Crystal	Symmetry	System	Method	Remark	Result
tetragonal FeNbGe2	P4/nmm, tetragonal	substitutional Mo impurity at the Nb site, site fraction 1/8	r²SCAN+rVV10	-	electronic DOS in a window of about ±0.4 eV centered on the Fermi energy 0.386 states/eV per atom; spin polarization around the Fermi energy -38.56 %; net spin magnetic moment per cell 23.31 μ_B; highest spin moment of any atom 2.865 μ_B
trigonal La3Pt2NiIn3	P31m, trigonal	-	HISS	doubtful: the average over energy may be far from the value at the Fermi level itself, and can even change the other way	electronic DOS in a window of about ±0.4 eV centered on the Fermi energy 0.519 states/eV per atom
Ta4WSe10	-	ultrathin sheet	rMS-RPBEl	-	electronic DOS in a window of about ±0.4 eV centered on the Fermi energy 0.445 states/eV per atom
monoclinic RhBi4	C2/m, monoclinic	neutral N interstitial defect, 30-atom simulation cell	r²SCAN+rVV10	-	electronic DOS in a window of about ±0.4 eV centered on the Fermi energy 0.480 states/eV per atom
tetragonal Hf2FeIn	P4/mmm, tetragonal	substitutional Co impurity at the Fe site, Co doping level: 25%	PBEsol	-	electronic DOS in a window of about ±0.4 eV centered on the Fermi energy 0.883 states/eV per atom; spin polarization around the Fermi energy 4.47 %; highest spin moment of any atom 0.849 μ_B
orthorhombic ZrTiAs2Te2	Imm2, orthorhombic	-	mTASK	-	electronic DOS in a window of about ±0.4 eV centered on the Fermi energy 0.185 states/eV per atom
β-cobalt aluminide	-	-	HSEsol	-	electronic DOS in a window of about ±0.4 eV centered on the Fermi energy 0.257 states/eV per atom
tetragonal Ni2AlO4	I4_1/amd, tetragonal	-	WC	-	electronic DOS in a window of about ±0.4 eV centered on the Fermi energy 0.582 states/eV per atom; spin polarization around the Fermi energy 58.74 %; highest spin moment of any atom 1.195 μ_B